tetragonal Ti$_2$IrRhCo$_2$Al$_2$ (P$\bar{4}$m2), iron incorporated on the cobalt sublattice (FeCo) (site 1 of 2), substituted fraction x = 1/8; DFT-HSE06 (remark: doubtful: it includes the strain energy of another functional's geometry); energy of substitution 1.22 eV
(11$\bar{2}$0) hexagonal BaGa surface (P6$_3$/mmc), 11.2 Å thick; HSEsol; theoretical bandgap energy 0.00 eV
monoclinic CaY$_2$HfAs$_4$ (P2/m), neutral arsenic monovacancy (VAs) (next to 2 Ca, 1 Hf and 3 Y), periodic cell with 32 atoms; DFT-r2SCAN; near-Fermi-level density of states (DOS, window half-width ≈ 0.4 eV) 0.218 states/eV per atom
naquite (FeSi), iridium incorporated on the iron sublattice (IrFe), substituted fraction x = 1/16; PBEsol+DMFT; largest paramagnetic-state d-shell local moment at long times 0.520 Bohr magnetons; largest instantaneous d-shell magnetic moment 1.706 Bohr magnetons
D022 NbAl$_3$, tin incorporated on the niobium sublattice (SnNb), substituted fraction x = 1/9; DFT-r2SCAN; near-Fermi-level density of states (DOS, window half-width ≈ 0.4 eV) 0.274 states/eV per atom
(10$\bar{1}$0) hexagonal SrRh$_2$ surface (P6$_3$/mmc), 9.3 Å thick; DFT-r2SCAN; specific surface energy 1.13 J/m^2
(101) tetragonal Cu$_2$O surface (P4$_3$2$_1$2), 7.0 Å thick; DFT-HSE06 (remark: doubtful: the cells may differ in a second way, such as a distortion that only some of them made, so their differences needn't come from the stated change); EA 4.09 eV; vs measured: Cu2O (Pn-3m): electron affinity 3.1 eV (approximate value)
tetragonal La$_2$Ir$_4$AlSn$_3$ (P$\bar{4}$m2); vdW-DF-C09; near-Fermi-level density of states (DOS, window half-width ≈ 0.4 eV) 0.624 states/eV per atom
trigonal NaBa$_3$Nb$_2$O$_9$ (P$\bar{3}$m1); DFT-HSE06; near-Fermi-level density of states (DOS, window half-width ≈ 0.4 eV) 0.507 states/eV per atom
(11$\bar{2}$0) trigonal LaMnSbO$_6$ surface (P312), 10.2 Å thick; HISS; theoretical bandgap energy 3.95 eV
cubic Rb$_2$ScAgF$_6$ (Fm$\bar{3}$m), neutral rubidium monovacancy (VRb), periodic cell with 30 atoms; vdW-DF2; theoretical maximum gap around the Fermi energy 3.645 eV; theoretical gap between the highest occupied and lowest unoccupied levels 0.000 eV
monoclinic La$_6$AgGa (C2/m); DFT-PBEsol; near-Fermi-level density of states (DOS, window half-width ≈ 0.4 eV) 1.218 states/eV per atom
trigonal V$_4$Au$_2$CN (P$\bar{3}$m1), boron incorporated on the carbon sublattice ($\mathrm{B_{C}}$), substituted fraction x = 1/4; DFT-r2SCAN; a 2.937 Å; unit-cell parameter c 13.20 Å; average distance from the dopant site to its 6 nearest neighbors 2.045 Å; change in cell volume per atom 0.430 %
tetragonal YRhInGa$_4$ (P4/mmm), tin incorporated on the gallium sublattice (SnGa), substituted fraction x = 1/16; DFT-r2SCAN; a 4.417 Å; unit-cell parameter c 6.876 Å; average distance from the dopant site to its 3 nearest neighbors 2.677 Å; change in cell volume per atom 1.544 %
orthorhombic Sr$_2$Pd$_3$AsP$_2$ (Immm), neutral native arsenic interstitial ($\mathrm{As_{i}}$), periodic cell with 32 atoms; BEEF-vdW; near-Fermi-level density of states (DOS, window half-width ≈ 0.4 eV) 0.343 states/eV per atom
(110) tetragonal Mg$_3$TaPd$_4$ surface (P4/mmm), 6.2 Å thick; DFT-PBEsol; near-Fermi-level density of states (DOS, window half-width ≈ 0.2 eV) 0.502 states/eV per atom
tetragonal TiPd$_4$ (I4/m); DFT-r2SCAN; a 6.226 Å; unit-cell parameter c 3.845 Å; crystallographic density D$_x$ 10.55 g/cm^3; mean distance to the closest neighbouring atom 2.736 Å; smallest interatomic separation 2.736 Å
(010) orthorhombic Pd$_8$AuSn$_2$ surface (Immm), 10.8 Å thick; r2SCAN+rVV10; workfunction 4.88 eV
Fe2In3GaSe8 (C2); PET-OMat-S (machine-learned potential); polycrystalline shear wave velocity 1.809 km s⁻¹; elastic Debye temperature θ$_D$ 198.3 K
V2CdBr6, neutral Br vacancy (next to 1 Cd and 2 V) in a sheet, 27-atom cell, from the pure elements; DFT (LDA) (remark: not the ground state; doubtful: it includes the strain energy of another functional's geometry); defect formation energy 3.41 eV
Rh3BSn (I4/mcm), Ga substituting for Sn, 1 in 6; DFT-HSE06; near-Fermi-level density of states (DOS, window half-width ≈ 0.4 eV) 0.347 states/eV per atom
(0001) trigonal Mn$_2$Ga$_2$Si surface (P$\bar{3}$m1), 10.0 Å thick; vdW-DF-cx; near-Fermi-level density of states (DOS, window half-width ≈ 0.2 eV) 0.598 states/eV per atom; spin polarization around the Fermi energy -29.20 %; maximum spin magnetic moment on a single atom 3.084 Bohr magnetons
orthorhombic NpI$_3$ (Cmcm); r2SCAN+D3(BJ); maximum spin magnetic moment on a single atom 3.865 Bohr magnetons
monoclinic Hf$_4$GaN$_2$ (P2$_1$/m); vdW-DF2; near-Fermi-level density of states (DOS, window half-width ≈ 0.4 eV) 0.356 states/eV per atom
tetragonal Sc$_3$HfCu$_2$ (P4/mmm), neutral copper monovacancy (VCu), periodic cell with 24 atoms; DFT-r2SCAN; mean radial displacement of the defect's first coordination shell (positive outward) -0.029 Å; maximum host-atom displacement 0.064 Å
(001) cubic AuSnSb surface (P2$_1$3), 13.3 Å thick; r2SCAN+SOC; workfunction 4.42 eV
Sr3MgIn2 (P4/mmm), (110) surface, 11.5 Å film; r2SCAN+SOC (remark: doubtful); near-Fermi-level density of states (DOS, window half-width ≈ 0.2 eV) 0.732 states/eV per atom
Zr6PdIn (I4/mmm), (100) surface, 4.4 Å film; DFT-HSE06 (remark: doubtful: it includes the strain energy of another functional's geometry); specific surface energy 1.48 J/m^2
orthorhombic ScZr$_2$Co (Pnma); DFT-HSE06 (remark: doubtful: it includes the strain energy of another functional's geometry); ΔH$_f$ -0.05 eV atom⁻¹
TiVMoCo (F-43m); DFT-r2SCAN; a 5.997 Å; crystallographic density D$_x$ 7.815 g/cm^3; mean distance to the closest neighbouring atom 2.597 Å; smallest interatomic separation 2.597 Å
(100) orthorhombic ordered Sb$_2$Se$_{0.5}$Te$_{2.5}$ surface (Imm2), 4.3 Å thick; DFT-PBEsol (remark: doubtful); near-Fermi-level density of states (DOS, window half-width ≈ 0.2 eV) 0.360 states/eV per atom
(100) tetragonal SrNiGeN surface (P4/nmm), 5.6 Å thick; PBEsol+DMFT; theoretical bandgap energy 0.00 eV